Computed values

r2SCAN molecular dynamics predicts that the recoil ejection of Al from the surface of Al(100) without adsorbates (single MD trajectory, 12.36 eV outward normal recoil of Al (12 Al-Al surface bonds, depth 2.03 Å below the top atom), cell area 1.27 nm², 0 K) has a kinetic energy of the Al along the normal (at 5.79 fs) of 11.59 eV, a kinetic energy of the Al along the normal (at 11.97 fs) of 9.18 eV, a kinetic energy of the Al along the normal (at 17.89 fs) of 6.59 eV, a kinetic energy of the Al along the normal (at 26.33 fs) of 5.08 eV, a kinetic energy of the Al along the normal (at 35.3 fs) of 5.13 eV and a kinetic energy of the Al along the normal (at 42.75 fs) of 5.01 eV.